{"formula": "Hf₃S₅Te", "case": "two-dimensional (2D) nanosheet, in-plane εxx = εyy = +3%", "xc": "GGA-PBE", "calculated band gap [eV]": 1.25}
{"formula": "rutile O₂Sn", "observed": "band gap = 3.6 eV (tetragonal)", "xc": "BLYP", "calculated band gap [eV]": 0.00}
{"formula": "O₄ScTa", "sg": "#2", "case": "+1.5% uniaxial deformation along [100]", "xc": "LAK", "calculated band gap [eV]": 4.11}
{"formula": "BN₂Sc", "sg": "#187", "case": "with the lattice vectors of AlBN₂", "xc": "vdW-DF", "calculated band gap [eV]": 0.00}
{"formula": "AlLaO₃", "sg": "#156", "observed": "AlLaO3 (amorphous): band gap = 5.6 eV", "xc": "HSE03", "calculated band gap [eV]": 3.59}
{"formula": "GeO₈PbSi₂", "sg": "#6", "xc": "HSE06 hybrid DFT", "calculated band gap [eV]": 2.20}
{"formula": "rhombohedral KNbO₃", "sg": "#160", "xc": "GGA-PBEsol", "calculated band gap [eV]": 2.13}
{"formula": "OSZn₂", "sg": "#8", "case": "+4.5% shear deformation between [001] and [100]", "observed": "ZnO0.5S0.5 (alloy): band gap = 2.6 eV (films by pulsed laser deposition and ALD)", "xc": "HSE06@PBE", "calculated band gap [eV]": 2.64}
{"formula": "CsF₃Mg", "sg": "#221", "case": "with the lattice vectors of RbMgF₃", "xc": "GGA-PBE", "calculated band gap [eV]": 7.32}
{"formula": "Sb", "sg": "#191", "observed": "Sb (amorphous): band gap = 0.1 eV", "xc": "r2SCAN meta-GGA", "calculated band gap [eV]": 0.00}
{"formula": "Y3TaO7", "sg": "C2221", "case": "-1% uniaxial strain along [010]", "xc": "HSE06@PBE", "calculated band gap [eV]": 5.50}
{"formula": "Ca₂O₆SnZr", "sg": "#123", "case": "with the lattice vectors of Pb₂ZrSnO₆", "xc": "GW (G0W0@PBE)", "calculated band gap [eV]": 3.56}
{"formula": "marcasite-type P₂Ru", "observed": "optical gap = 0.8 eV (298 K)", "xc": "HSE06 hybrid DFT", "calculated band gap [eV]": 1.06}
{"formula": "CdSeTeZn", "sg": "#25", "case": "+2% uniaxial deformation along [010]", "xc": "HSEsol", "calculated band gap [eV]": 1.41}
{"formula": "Ir₂RuW", "sg": "#25", "xc": "GGA-PBE", "calculated band gap [eV]": 0.00}
{"formula": "Se₅Te", "sg": "#1", "case": "-3% uniaxial deformation along [001]", "xc": "revPBE+D3(BJ)", "calculated band gap [eV]": 0.44}